{"formula": "C18H18SiSn", "sg": "P-1", "xc": "r2SCAN+rVV10", "average Bader volume of Sn [Å^3]": 21.6, "average Bader volume of Si [Å^3]": 12.1, "average Bader volume of C [Å^3]": 11.9, "average Bader volume of H [Å^3]": 7.9}
{"formula": "Rh2MgY3", "sg": "P4/mmm", "xc": "r²SCAN", "reflectance at 450 nm [%]": 41, "reflectance at 550 nm [%]": 41, "reflectance at 633 nm [%]": 47, "reflectance at 650 nm [%]": 50}
{"formula": "AgCu5Y6", "sg": "Cmmm", "xc": "r²SCAN", "⟨q_Bader⟩(Y) [e]": 1.52, "⟨q_Bader⟩(Cu) [e]": -1.51, "⟨q_Bader⟩(Ag) [e]": -1.58}
{"formula": "TaRbSi3O9", "sg": "P-6c2", "xc": "r²SCAN", "density of states effective mass for electrons [mₑ]": 12, "NC (300 K) [per cm³]": 1e+21, "energy of the next conduction band above the lowest one [eV]": 0.01, "effective mass of a hole (m*h) [mₑ]": 2.6, "density of states effective mass of holes [mₑ]": 6.4, "effective valence band density of states (300 K) [per cm³]": 4.1e+20}
{"formula": "IrCa5", "sg": "Pnma", "xc": "r²SCAN", "DOS at the Fermi level [per eV per atom]": 0.62}
{"formula": "CaIr3Ga2", "sg": "P6/mmm", "xc": "r²SCAN", "Ir 5d orbital occupancy per atom": 8.2, "DOS-weighted average of E − EF over occupied Ir 5d states [eV]": -2.53, "Ga 4s orbital occupancy per atom": 1.2, "DOS-weighted average of E − EF over occupied Ga 4s states [eV]": -7.38, "Ga 4p orbital occupancy per atom": 2.3, "DOS-weighted average of E − EF over occupied Ga 4p states [eV]": -3.92}
{"formula": "CrPt2Cu", "sg": "P4/mmm", "xc": "r²SCAN", "DOS at the Fermi level [per eV per atom]": 0.45}
{"formula": "CrB-type PtTh", "xc": "r²SCAN", "thorium 6d density of states at the Fermi energy per eV per thorium atom": 0.65, "thorium 5f density of states at the Fermi energy per eV per thorium atom": 0.20, "platinum 5d density of states at the Fermi energy per eV per platinum atom": 0.10}
{"formula": "YPrNBr3", "sg": "C2/m", "xc": "r2SCAN+rVV10", "formation energy per atom [eV atom⁻¹]": -2.11}
{"formula": "SnZr3N", "sg": "Cmcm", "xc": "r²SCAN", "principal EFG component Vzz at the Sn site [×10²¹ V/m²]": 13.4, "EFG asymmetry parameter η at the Sn site": 0.58, "principal EFG component Vzz at the N site [×10²¹ V/m²]": -0.69, "EFG asymmetry parameter η at the N site": 0.87, "modulus of the nitrogen nuclear quadrupole coupling e²Qq/h [MHz]": 0.343, "frequency of the uppermost N NQR line [MHz]": 0.332}
{"formula": "MoPaSc2O8", "sg": "Cmmm", "xc": "r²SCAN", "CBM effective mass [mₑ]": 8.30}
{"formula": "Ta2LiH6", "sg": "C2/m", "xc": "r²SCAN", "Re εr at 633 nm wavelength": 8.2, "imaginary part of the dielectric constant at a wavelength of 633 nm": 13}
{"formula": "RuPd2Te2", "sg": "Ibam", "xc": "r²SCAN", "Te 5p orbital occupancy per atom": 4.0, "DOS-weighted average of E − EF over occupied Te 5p states [eV]": -4.38}
{"formula": "C12H11Br2NO2", "sg": "P-1", "xc": "r2SCAN+rVV10", "shear modulus [GPa]": 6.1, "elastic modulus (E) [GPa]": 15.8, "transverse contraction ratio": 0.31, "crystallographic density Dx [g/cm^3]": 2.05, "bulk modulus of elasticity [GPa]": 12.8, "universal anisotropic index": 2.6}
{"formula": "Zr3Hf2Sc2", "sg": "C2/m", "xc": "r²SCAN", "DOS at the Fermi level [per eV per atom]": 0.92}
{"formula": "Tl5RbBr6", "sg": "C2/m", "xc": "r2SCAN+rVV10", "principal EFG component Vzz at the Rb site [×10²¹ V/m²]": -0.24, "EFG asymmetry parameter η at the Rb site": 0.12, "modulus of the rubidium nuclear quadrupole coupling e²Qq/h [MHz]": 0.788, "frequency of the uppermost Rb NQR line [MHz]": 0.395}